{"formula": "CdCl2-type cobalt chloride", "xc": "rVV10", "a-axis length [Å]": 3.562, "cell length c [Å]": 17.05, "calculated density [g/cm^3]": 3.453, "nearest-neighbor distance averaged over all atoms [Å]": 2.455, "measured": "a = 3.544 Å (CdCl2 type), density = 3.356 g/cm³ (given as specific gravity)"}
{"formula": "ordered HgS₀.₅Se₀.₅", "sg": "P3m1", "case": "+1% uniaxial deformation along [0001]", "xc": "PBE", "a-axis length [Å]": 4.321, "cell length c [Å]": 7.169, "calculated density [g/cm^3]": 7.338, "nearest-neighbor distance averaged over all atoms [Å]": 2.632, "minimum first-shell coordination distance d_min of Hg [Å]": 2.605, "longest Hg bond length in the first coordination shell [Å]": 2.727}
{"formula": "TiSiO₄ (titanium orthosilicate)", "sg": "C2", "case": "(001)-plane biaxial strain: +0.5%", "xc": "PBEsol", "a-axis length [Å]": 5.626, "b-axis length [Å]": 9.745, "cell length c [Å]": 9.042, "calculated density [g/cm^3]": 1.875, "nearest-neighbor distance averaged over all atoms [Å]": 1.668, "minimum first-shell coordination distance d_min of Ti [Å]": 1.802}
{"formula": "VMo₂WS₈", "sg": "P6̄m2", "xc": "PBE+D3(BJ)", "a-axis length [Å]": 3.148, "cell length c [Å]": 23.91, "calculated density [g/cm^3]": 5.529, "nearest-neighbor distance averaged over all atoms [Å]": 2.386}